First-principles data

r2SCAN meta-GGA predicts that Nb4MnRu5 in C2/m has a Mn local moment of 3.15 μ_B.
r2SCAN meta-GGA predicts that YAl in Cmcm has an Y local moment of 0.11 μ_B.
r2SCAN meta-GGA predicts that MnPd14Pt in Amm2 has a Mn local moment of 4.22 μ_B and a Pt local moment of 0.46 μ_B.
r2SCAN meta-GGA gives ThAm2O6 in P-3m1 an Am local moment of 4.86 μ_B.
r2SCAN meta-GGA predicts that MgRu2Sn in Fm-3m has a Ru local moment of 0.27 μ_B.
r²SCAN+rVV10 gives ZnPuCl6 in P-31m a Pu local moment of 3.85 μ_B.
r²SCAN+rVV10 gives K4TlCe3Se8 in R-3m a Ce local moment of 0.79 μ_B.
r²SCAN+rVV10 predicts that Na3Sc2PaTe6 in C2/m has a Sc local moment of 0.17 μ_B and a Pa local moment of 1.27 μ_B.
r2SCAN meta-GGA gives CeRuAsO in P4/nmm a Ce local moment of 0.73 μ_B.
r2SCAN meta-GGA predicts that V5Cr in Cmmm has a Cr local moment of -0.50 μ_B.
r²SCAN+rVV10 predicts that K3AcU2Te6 in C2/m has a U local moment of 2.84 μ_B.
r2SCAN meta-GGA predicts that Ba4AuIn2 in I4/mmm has an Au local moment of 0.03 μ_B and an In local moment of 0.04 μ_B.
r²SCAN+U predicts that NaCeMgCl6 in P-31c has a Ce local moment of 0.99 μ_B.
r²SCAN+rVV10 predicts that RbLaPuBr6 in P-31c has a La local moment of 0.09 μ_B and a Pu local moment of 5.45 μ_B.
r²SCAN+U predicts that Rb3WF7 in P4/mbm has a W local moment of 0.91 μ_B.
r²SCAN+U predicts that TlYPuCl6 in P-31c has an Y local moment of 0.03 μ_B and a Pu local moment of 5.45 μ_B.
r²SCAN+U predicts that Rb2Cr3MoF12 in C2/m has a Mo local moment of -1.69 μ_B.
r²SCAN+rVV10 predicts that Ce(H2PO2)3·H2O in P-1 has a Ce local moment of 0.95 μ_B.
r²SCAN+U gives BaBi2CoO2(PO4)2 in P2_1/c a Co local moment of 2.63 μ_B.
r2SCAN meta-GGA predicts that Y8RuZn2 in C2/m has a Ru local moment of 0.06 μ_B.
r2SCAN meta-GGA gives LiAg3Ru2O6 in C2/m a Ru local moment of 1.18 μ_B.
r²SCAN+U gives BaMnUO6 in P312 a Mn local moment of 2.61 μ_B and a U local moment of 0.04 μ_B.
r²SCAN+U predicts that CaMg30TiO32 in P4/mmm has a Ti local moment of 1.33 μ_B.
r²SCAN+U+rVV10 gives NiTc2O8 in P-3m1 a Ni local moment of 1.71 μ_B.
r2SCAN meta-GGA predicts that Fr3MnH6 in Fm-3m has a Mn local moment of 3.00 μ_B.
r2SCAN meta-GGA gives CaY2Pt in Cmcm a Ca local moment of 0.07 μ_B, an Y local moment of 0.14 μ_B and a Pt local moment of 0.05 μ_B.
r2SCAN meta-GGA gives Co3Ni in Cmmm a Ni local moment of 0.75 μ_B.
r2SCAN meta-GGA predicts that Ce2NiB10 in Pbam has a Ce local moment of 0.59 μ_B and a Ni local moment of 0.04 μ_B.
r2SCAN meta-GGA predicts that LaMnNiP2 in I-4m2 has a La local moment of 0.13 μ_B, a Mn local moment of 3.33 μ_B, a Ni local moment of 0.14 μ_B and a P local moment of -0.04 μ_B.
r²SCAN+U gives Sr2NiOsO6 in R-3 a Ni local moment of 1.74 μ_B, an Os local moment of 0.92 μ_B and an O local moment of 0.11 μ_B.
r²SCAN+U gives pyrochlore Yb2Mn2O7 an Yb local moment of 0.92 μ_B and a Mn local moment of 2.69 μ_B.
r²SCAN+U+rVV10 gives CsCo2PdBr8 in R-3 a Co local moment of 2.54 μ_B and a Pd local moment of -0.47 μ_B.